{"formula": "AlAs4Ga6P3", "sg": "R3m", "xc": "PBEsol", "E_f [eV/atom]": -0.36}